DFT results

* a-InGaZnO$_4$ (low density, 5.24 g/cc), In atom (bonded to 5 O; 3.97 Å from the defect) at interstitial H (charge -1; as a hydroxyl; nearest metals Ga at 2.5 Å, In at 2.6 Å, In at 2.9 Å, Ga at 2.9 Å and In at 3.0 Å): HSE06 on r2SCAN geometries (remark: such values missed their lab check, which had only other elements; a learned potential made the glass; metals trap two of the electrons, and in HSE06 such forms are almost never as stable as charge +1; includes a lasting rearrangement of the glass) quadrupole coupling C_Q of ¹¹⁵In 168 MHz
* non-crystalline In$_2$O$_3$, In atom (bonded to 5 O; 2.64 Å from the defect) at an O vacancy holding two H (charge +2; as one H on metal and a hydroxyl; the missing O was bonded to 4 In; nearest metals In at 2.0 Å, In at 2.1 Å, In at 2.7 Å, In at 2.8 Å and In at 3.8 Å): HSE06 on r2SCAN geometries (remark: such values missed their lab check, which had only other elements; a learned potential made the glass) quadrupole coupling C_Q of ¹¹⁵In 187 MHz